## ZrCoNiSi2 (I-4m2), Ta substituting for Zr, 1 in 5
r2SCAN results
DOS near EF (about ±0.4 eV): 0.442 states/eV per atom
spin polarization around the Fermi energy: 3.46 %
largest local spin magnetic moment μ_spin: 0.820 μB